[r²SCAN with HSE06 band edges] ZrPd3 on Si(110) (remark: this method failed its lab check): n-type SBH = 0.53 eV, p-type SBH = 0.58 eV
[r²SCAN with HSE06 band edges] c-BN (110) contacted by Zr2Pd (remark: this method failed its lab check): n-type SBH = 3.05 eV, p-type SBH = 2.73 eV
[r²SCAN+rVV10 with HSE06 band edges] P42/mnm RuO2(100) on C2/m BaBiO3(111) (remark: this method failed a lab check: a barrier's change between two metals on one substrate): n-type SBH = 0.21 eV, p-type SBH = 0.38 eV
[r²SCAN+rVV10 with HSE06 band edges] tetragonal Cu2S (101) with a cubic PrMg (100) overlayer (remark: this method failed a lab check: a barrier's change between two metals on one substrate; 4f levels left out): n-type SBH = 0.46 eV, p-type SBH = 0.86 eV
[r²SCAN+rVV10 with HSE06 band edges] Cmcm HfSi2(010) on F-43m BN(100) (remark: this method failed a lab check: a barrier's change between two metals on one substrate): n-type SBH = 4.15 eV, p-type SBH = 1.65 eV
[r²SCAN+rVV10 with HSE06 band edges] rhombohedral MgAl2Se4 (0001) with a rhombohedral As (0001) overlayer (remark: this method failed a lab check: a barrier's change between two metals on one substrate): n-type SBH = 1.06 eV, p-type SBH = 0.89 eV
[r²SCAN+rVV10 with HSE06 band edges] Au (001) deposited on ZrO2 (001) (baddeleyite type): n-type SBH = 1.71 eV [lab value: Au on ZrO2: Schottky barrier for electrons = 3.5 eV (ALD film on (100) Si, internal photoemission)]
[r²SCAN with HSE06 band edges] ZrSi on Ge(001): n-type SBH = 0.51 eV, p-type SBH = 0.14 eV